Simulation summary

At the DD-r2SCAN level, a Pt_Si center in β-silicon nitride (space group P63/m, No. 176) (most favourable atomic arrangement for each defect charge) (remark: not checked against measurements) shows a relaxation volume (charge +1, Fermi level at the valence band top) of 5.7 Å³ and a relaxation volume (charge +1, Fermi level at the conduction band bottom) of 8.0 Å³. At the r²SCAN level, Mn-doped m-ZrO2 (P21/c), 3.12 cat% Mn, with 1.56% compensating O vacancies (zero external stress, random alloy modelled by one Zr31MnO63 SQS) (remark: not checked against measurements) shows a theoretical band gap (counting any defect levels) of 1.90 eV. At the RPBE + Boltzmann transport with electron-phonon scattering level, LaPt (space group Cmcm) (axes a < c < b) (remark: the same calculation in r2SCAN missed its lab check on Hall coefficients for a constant mean free path) shows an ordinary weak-field Hall coefficient at 295 K (negative if electron-like) (field along a) of -0.273 ×10⁻¹⁰ m³/C, an ordinary weak-field Hall coefficient at 295 K (negative if electron-like) (field along b) of -0.432 ×10⁻¹⁰ m³/C, an ordinary weak-field Hall coefficient at 295 K (negative if electron-like) (field along c) of -0.516 ×10⁻¹⁰ m³/C, an ordinary weak-field Hall coefficient at 295 K (negative if electron-like) (averaged over directions) of -0.407 ×10⁻¹⁰ m³/C and a phonon-limited Hall mobility at 295 K (from the means over directions) of 2.4 cm²/(V s). According to r2SCAN+rVV10 on rescaled rev-vdW-DF2 geometries, Mo in place of one Ir atom in the top plane of the Ir(111) surface (remark: the same calculation in rev-vdW-DF2 missed its lab check on pure metals) has a substitution energy (Mo taken from solid Mo, Ir returned to solid Ir) of -0.89 eV and a segregation energy (from the like site 4.4 Å deep, negative if this site is favored) of 0.43 eV. At the HSE06 on r2SCAN geometries level, an O atom (bonded to 2 In, 1 Ga and 1 Zn; 3.34 Å from the defect) at an O vacancy (charge +2; the missing O was bonded to 3 In and 1 Zn; nearest metals In at 1.8 Å, Zn at 2.2 Å, In at 2.4 Å, In at 2.6 Å and Zn at 3.3 Å) in InGaZnO4 (amorphous, quench rate = 270 K/ps) (remark: such values missed their lab check; a learned potential made the glass; includes a lasting rearrangement of the glass) shows a quadrupole coupling C_Q of ¹⁷O of -1.81 MHz. At the harmonic transition-state theory on optB88-vdW//rev-vdW-DF2 level, the surface step cyclo[CH(SiCl2)CHCHCHCH]* → (Cp)* + SiCl2* on the Ru/Si-terminated CsCl-type RuSi(110) surface (remark: the same calculation in rev-vdW-DF2 missed its lab check on barriers) shows a log10 of the forward rate constant in s⁻¹ (200 °C) of 3.1, a log10 of the forward rate constant in s⁻¹ (300 °C) of 4.8, a log10 of the forward rate constant in s⁻¹ (400 °C) of 6.1 and a log10 of the backward rate constant in s⁻¹ (300 °C, per site at unit coverages) of 7.1. At the r2SCAN+rVV10 level, a surface Hf atom (bonded to 6 O, and to O of the adsorbate; 1.8 Å below the adsorbate-free surface's top heavy atom) beside intact adsorbed EtCOOH on hydroxylated monoclinic HfO2(-111), with 2.3 terminal OH and 2.3 bridging OH per nm² (coverage 0.76 per nm²) (remark: at best metastable, as a reacted form is lower) shows a shortest bond length Hf-O of 2.08 Å, a longest bond length Hf-O of 2.25 Å and a bond length Hf-O (to the adsorbate) of 2.19 Å. At the CCSD(T)//ωB97X-D3(BJ) level, the gas-phase dissociative ionization e⁻ + NMe2 → NMe + CH3⁺ + 2 e⁻ (parent molecule: dimethylaminyl radical) (remark: not checked against measurements) shows a thermochemical threshold energy at 0 K of 12.84 eV.